1. InAlSb2 (space group I-42d), temperature: 900, bands: hse06, carriers: holes, doping: 19: strained cells' levels (r2SCAN, without spin-orbit coupling) deformation potential constant for holes 1.6 eV